Simulation summary

The (110) surface of MgSc3In2 [P4/mmm] (5.0 Å film) was studied in r2SCAN+rVV10, where its N(E) within ~0.2 eV of EF equals 1.066 states/eV per atom. Within optB86b-vdW, a neutral Sc-on-La antisite in LaScPd6 [P4/mmm] (32-atom cell) is found to have a N(E) within ~0.4 eV of EF of 0.564 states/eV per atom. An Ir_Fe center in L12 FePd3 (site fraction 1/8) was studied in BEEF-vdW, where its N(E) within ~0.4 eV of EF equals 1.105 states/eV per atom, its degree of spin polarisation around EF equals -50.37 % and its maximum spin magnetic moment on a single atom equals 3.327 μ_B. A He_i⁰ center in copper selenate [C2/c] (36-atom supercell) was studied in DSH, where its calculated largest energy gap near the Fermi level equals 6.521 eV, its calculated E_LUMO − E_HOMO equals 6.521 eV, its cell spin magnetic moment equals 6 μ_B and its maximum spin magnetic moment on a single atom equals 0.883 μ_B. Within r2SCAN, the (100) surface of Ca2Zn3 [P4/mbm] (10.6 Å film) is found to have a work function Φ of 2.6 eV. Within MS1, W substituting for Mo in Nb3MoRu [C2/c] (1 in 6) (remark: doubtful: it includes the strain energy of another functional's geometry) is found to have a substitution energy of 0.3 eV. Within r2SCAN+SOC, the (001) facet of CsS2V [C2/c] (10.3 Å slab) is found to have a maximum spin magnetic moment on a single atom of 2.054 μ_B and a largest orbital moment magnitude on any atom of 0.027 μ_B. Within r2SCAN, a neutral C interstitial in Ti2CSi [P63/mmc] (32-atom cell) is found to have a N(E) within ~0.4 eV of EF of 0.339 states/eV per atom. Within PBEsol, CoNi5Pt6 [P4/mmm] is found to have a N(E) within ~0.4 eV of EF of 1.420 states/eV per atom, a degree of spin polarisation around EF of -40.35 % and a maximum spin magnetic moment on a single atom of 1.974 μ_B. Within HSE06, Mn substituting for Cr in CrAl [Fd-3m] (1 in 16) is found to have a calculated E_LUMO − E_HOMO of 0.000 eV. A neutral Pt vacancy in NbCo4Pt [F-43m] (24-atom cell) was studied in PBEsol, where its N(E) within ~0.4 eV of EF equals 1.371 states/eV per atom, its degree of spin polarisation around EF equals -54.33 %, its cell spin magnetic moment equals 17.72 μ_B and its maximum spin magnetic moment on a single atom equals 1.245 μ_B. CoPt2 [P-62m] was studied in PBEsol, where its magnetization M equals 0.9 μ_B/atom. Within PET-OMat-S (machine-learned potential), Hf2Se6V [P-31m] (remark: doubtful: it includes the strain energy of another functional's geometry) is found to have a formation energy of -1.1 eV atom⁻¹. ordered Mg0.75Zn0.25Te [Cm] was studied in TASK, where its electron band mass equals 0.26 mₑ. Within HSE06, a Ge_Al center in AlGaPtSc [Cmc21] (site fraction 1/8) is found to have a N(E) within ~0.4 eV of EF of 0.266 states/eV per atom. K4Sb2Zn [R-3m] was studied in r2SCAN+rVV10, where its cell volume per atom equals 42 A^3/atom. Within r2SCAN, the (110) facet of FeMnTi2 [P4/mmm] (8.3 Å slab) (remark: doubtful) is found to have a work function Φ of 4.6 eV. A Ge_Mg⁰ center in GeMg2O8Si2 [C2/m] (26-atom supercell) was studied in HSE06, where its calculated largest energy gap near the Fermi level equals 2.862 eV and its calculated E_LUMO − E_HOMO equals 2.862 eV. The (100) facet of Au2PdZn6 [C2/m] (8.3 Å slab) was studied in HSE06, where its calculated band gap equals 0.0 eV. Within MACE-MPA-0 (machine-learned potential), a V_Co⁰ center in Co2GdGe2 [I4/mmm] (30-atom supercell, referenced to the pure elements) is found to have an E_form of 0.9 eV. The (010) facet of CGeSi [Cm] (5.0 Å slab) was studied in PBEsol, where its work function Φ equals 4.6 eV. Within HISS+SOC, a Te_Se center (site 2 of 3) in a sheet of ordered MoS0.5Se1.5 (site fraction 1/18) is found to have a calculated largest energy gap near the Fermi level of 1.970 eV and a calculated E_LUMO − E_HOMO of 1.970 eV. Within HSE06, a Mg_Hf⁰ center in Hf2MgPd9 [P4/mmm] (24-atom supercell) is found to have a N(E) within ~0.4 eV of EF of 0.453 states/eV per atom. Bi2CsO5Rb [P1] was studied in PBEsol, where its calculated band gap equals 1.3 eV.